Crystal & Symmetry & Method & E(VB) − E(VB−1) [eV] \\
\hline
H$_{2}$NO$_{3}$RbS & No. 61 & r²SCAN & 0.00 \\
monoclinic Rb$_4$Bi$_2$O$_5$ & Cm & r²SCAN & 0.13 \\
Sc(OH)I2·5H2O & P-1 & r2SCAN+rVV10 & 0.24 \\
monoclinic AuGaS$_2$ & Cc & r²SCAN & 1.16 \\
orthorhombic RbKReH$_9$ & Pnma & r²SCAN & 0.00 \\
K4BiTa3O12 & Im-3m & r²SCAN & 0.00 \\
monoclinic Fr$_2$Rb$_3$AtO$_6$ & C2/m & r²SCAN & 0.00 \\
triclinic C$_{17}$H$_{15}$FO$_3$S & P-1 & r2SCAN+rVV10 & 0.17 \\
tetragonal RbTlGeI$_4$ & I4mm & r2SCAN+rVV10 & 1.16 \\
monoclinic Hg$_7$P$_4$Br$_6$ & P2$_1$/c & r2SCAN+rVV10 & 0.00 \\
monoclinic Ba$_4$PdBi$_2$Sb$_2$ & C2/m & r2SCAN+rVV10 & 0.51 \\
monoclinic Li$_3$InF$_6$ & P2$_1$/c & r²SCAN & 0.00 \\